Simulation summary

* C2H4/Ir(100): r²SCAN+rVV10//rev-vdW-DF2 (remark: the same calculation in rev-vdW-DF2 missed its lab check on binding energies) ΔG_ads (harmonic approximation, 200 °C, 10 Pa) -0.70 eV, ΔG_ads (harmonic approximation, 300 °C, 10 Pa) -0.45 eV, ΔG_ads (harmonic approximation, 400 °C, 10 Pa) -0.20 eV